Computed values

Cs2CaThO4 [Pnnm]
functional: DFT-r2SCAN
total magnetic moment per atom: 0.00 μB per atom

Mo2SiS6 [Aem2]
functional: r2SCAN+rVV10
total magnetic moment per atom: 0.00 μB per atom

AuCd [Fm-3m]
functional: DFT-r2SCAN
total magnetic moment per atom: 0.00 μB per atom

LiBaAlSb2 [I-4m2]
functional: r2SCAN+rVV10
total magnetic moment per atom: 0.00 μB per atom

Cs3Fe3O4F4 [P-4]
functional: r2SCAN+rVV10
remark: the magnetic order is undecided
total magnetic moment per atom: 0.36 μB per atom

Nb2Co2GaSb [I-42d]
functional: DFT-r2SCAN
total magnetic moment per atom: 0.00 μB per atom

TlCuCdS2 [I-4m2]
functional: DFT-r2SCAN
total magnetic moment per atom: 0.00 μB per atom

BeF2 [P-4m2]
functional: DFT-PBE
total magnetic moment per atom: 0.00 μB per atom

Cr3SCl7 [P3m1]
functional: r2SCAN+rVV10
remark: the magnetic order is undecided
total magnetic moment per atom: 0.82 μB per atom

Ni4BP [P-6]
functional: DFT-r2SCAN
total magnetic moment per atom: 0.00 μB per atom

YScSe3 [P63/mmc]
functional: r2SCAN+rVV10
total magnetic moment per atom: 0.00 μB per atom

Mo2F7 [Cmcm]
functional: r2SCAN+U
total magnetic moment per atom: 0.11 μB per atom